{"compound": "tetragonal MgPt2ZnSn2", "space_group": "P-4m2, No. 115", "method": "PBEsol", "magnetic moment [μB/atom]": 0.00}
{"compound": "tetragonal Cs3PdF5", "space_group": "P4/mmm, No. 123", "method": "r²SCAN+rVV10", "magnetic moment [μB/atom]": 0.00}
{"compound": "hexagonal BaZrSe3", "method": "rev-vdW-DF2", "magnetic moment [μB/atom]": 0.00}
{"compound": "rhombohedral NaHgF3", "space_group": "R3c, No. 161", "method": "r2SCAN", "magnetic moment [μB/atom]": 0.00}